Computed values

Compound  Space group  Theory  Energy relative to the Cm order with 61% unlike pairs [meV/atom]
Al₂AsSb  Cm  PET-OMAD-S (machine-learned potential)  12.52